Computed values

* zirconium niobium carbide (ZrNb₂C₃) (P-3m1): LDA mean atomic volume 11.5 Å^3/atom